DFT results

Within r²SCAN, LiHC2O2 in No. 2 is found to have a G of 19.6 GPa, an elastic modulus of 50.4 GPa, a Poisson's ratio ν of 0.29, a D_calc of 1.82 g/cm³, a modulus of hydrostatic compression of 31.7 GPa and a universal anisotropic index of 4.4.
As3 Fe2 in No. 167 was studied in r²SCAN, where its Fe-site Vzz equals 1.35 ×10²¹ V/m², its (Vxx − Vyy)/Vzz at the Fe site equals 0.00, its As-site Vzz equals 16.4 ×10²¹ V/m², its (Vxx − Vyy)/Vzz at the As site equals 0.41, its abs(CQ) for As equals 123 MHz and its highest nuclear quadrupole resonance frequency of arsenic equals 63.2 MHz.